DFT results

We ran r²SCAN+D4 on arsenic(III) oxide (Fmm2) and found that its net magnetic moment μ is 0.0 μ_B/atom.
When FeCoCs3O5 (Pm) (transition: Curie) is calculated with r²SCAN+U fit to orders, mean field, the MFA Curie temperature from a fit to different magnetic orderings is 1486 K.
When U7Sn2B10 (P-3m1) is calculated with PBE, the net magnetic moment μ is 0.1 μ_B/atom.
We ran r²SCAN on Sn4RuMg (I4/mcm) and found that its theoretical density is 7.68 g/cc, its energy relative to competing phases is -18 meV/atom, its atomisation energy per atom is 3.68 eV per atom and its D(EF) is 0.22 per eV per atom.
We ran r²SCAN on CsKRh2Te4 (R-3m) and found that its net magnetic moment μ is 0.0 μ_B/atom.
We ran r²SCAN on TiHf2ScN5 (Cm) and found that its ΔEf is -1.9 eV per atom.
We ran r²SCAN+rVV10 on RbFeTe2 (C2/m) and found that its volume per atom is 34 Å³ per atom.
When Th3Pd2O8 (I4/mmm) is calculated with r²SCAN, the ΔEf is -3.0 eV per atom.
We ran r²SCAN on Ni4HfTm (F-43m) (remark: 4f moments left out) and found that its net magnetic moment μ is 0.0 μ_B/atom.
When iron(III) oxide (Cmc21) is calculated with PBE+U, the calculated electronic band gap is 2.5 eV. Experiment gives Fe2O3 (α, R-3c) a band gap of 2.2 eV (pure).
When OsTh2I2 (R-3m) is calculated with the learned potential PET-MAD, at its own relaxed structure and not DFT's, the volume V after geometry optimisation with a machine-learned force field is 34.11 Å³ per atom, the MLFF-predicted E_form after MLFF relaxation is -1.109 eV per atom and the MLIP energy above competing phases (MLIP-relaxed structures) is -87 meV/atom.
When MnAlO5P (C2/m) is calculated with r²SCAN, the largest site-resolved magnetic moment is 4.02 Bohr magnetons, the magnetisation μ0M is 0.00 T and the magnetic energy difference ΔE = E_other − EFM (lowest-energy other order) is -48 meV per magnetic atom.